{"formula": "dissociation of adsorbed SiF3 into SiF2* and F* on Si-terminated t-MoSi2(112) (tetragonal)", "xc": "harmonic transition-state theory on RPBE//rev-vdW-DF2", "decadic logarithm of the forward rate coefficient in s⁻¹ at 200 °C": 5.5, "decadic logarithm of the forward rate coefficient in s⁻¹ at 300 °C": 6.7, "decadic logarithm of the forward rate coefficient in s⁻¹ at 400 °C": 7.5, "log10 of the reverse rate coefficient in s⁻¹ per surface site at 300 °C, for unit coverages of the reacting species": 8.6}
{"formula": "gas-phase reaction Ru(hfac)2(CO)2 + H2 → RuH(hfac)(CO)2 + Hhfac", "case": "hfac: hexafluoroacetylacetonato", "xc": "transition-state theory on r2SCAN-D4//ωB97M-V", "remark": "not checked against measurements; the saddle lies below the separated products; oxidative addition wasn't searched", "log10 of the pseudo-first-order rate coefficient (s⁻¹) at 200 °C under 100 Pa of the co-reactant": -4.2, "log10 of the pseudo-first-order rate coefficient (s⁻¹) at 300 °C under 100 Pa of the co-reactant": -2.8, "log10 of the pseudo-first-order rate coefficient (s⁻¹) at 400 °C under 100 Pa of the co-reactant": -1.9}